Within MACE-MPA-0 (machine-learned potential), the (100) surface of FeCl2 (P42/mnm) (11.9 Å film) (remark: not the ground state) is found to have a surface energy per unit area of -0.07 J/m2.
a TaZrC₂(110) slab (P4/mmm, no. 123) (t_film = 6.9 Å) was studied in PW91, where its near-Fermi-level density of states (DOS, window half-width ≈ 0.2 eV) equals 0.289 states/eV per atom.